DFT results

Within PET-MAD-S 1.6 (machine-learned potential), KCsH₂F₄ (I422) is found to have a max. Γ phonon freq. (computed cell) of 1498 1/cm.
PbSnSi₄Ge₆ (Cm) was studied in GGA-PBEsol, where its max. Γ phonon freq. (computed cell) equals 393.3 1/cm and its energy of mixing ΔE_mix (reference states: SnSi₂Ge₃ and PbSi₂Ge₃, both in space group Imm2) equals 1.247 meV/atom.